Simulation summary

crystal & symmetry & system & theory & remark & result \\
\hline
PdAl₂ & No. 225 & biaxial ε∥ = +1.2%, (001) plane & DFT-r2SCAN & - & calculated VBM–CBM gap 0.0 eV \\
thallium(III) phosphate & No. 82 & - & SevenNet-0 (machine-learned potential) & doubtful: it relaxed to a cell whose proportions differ from the given one's by over 8% & GH 7.79 GPa; aggregate Young's modulus Y (VRH) 20.07 GPa; C11 33.75 GPa; C12 1.81 GPa; C13 13.25 GPa; C33 18.90 GPa \\
MgRuO₄ & No. 13 & - & r2SCAN+SOC & - & DOS within ~0.4 eV of EF 0.600 states/eV per atom \\
Zr₂TiAg & No. 131 & - & DFT-PBEsol & - & V/N 19 Å^3/atom \\
Sr2AsBr & R-3m & +2.4% biaxial strain in the (0001) plane & DFT-r2SCAN & - & lowest optical phonon frequency at Γ (imaginary shown as negative) 61.40 cm⁻¹; ε∞ (isotropic average) 5.060; zero-frequency electronic refractive index (directional average) 2.249 \\
Ni₂AuPb & No. 123 & - & DFT-HSE06 & - & lowest optical phonon frequency at Γ (imaginary shown as negative) 54.89 cm⁻¹ \\
GeTa₃C₃Sn & No. 38 & - & DFT-PBEsol & - & DOS within ~0.2 eV of EF 0.383 states/eV per atom \\
NbGeP & No. 129 & - & HISS & without LO-TO splitting & highest phonon wavenumber at q = 0 (without LO–TO splitting) 404 cm⁻¹ \\
Ti2SnS3Se3 & P3m1 & - & HLE17 & - & DOS within ~0.2 eV of EF 0.162 states/eV per atom \\
Ca₂Rh₂Zn & No. 71 & - & PET-OMAD-S (machine-learned potential) & - & formation enthalpy -0.4 eV per atom \\
InAlN₂ & No. 26 & biaxial ε∥ = -1.6%, (010) plane & DFT-r2SCAN & - & lattice parameter a 3.241 Å; cell parameter along the b axis 5.843 Å; unit-cell parameter c 5.288 Å; ρ_calc 5.630 g/cm³; ⟨dNN⟩ 1.944 Å; shortest center-to-vertex distance in the In coordination polyhedron 2.122 Å \\
Cs₂PbBr₄ & No. 12 & - & DFT-PBEsol & - & static relative permittivity 12 \\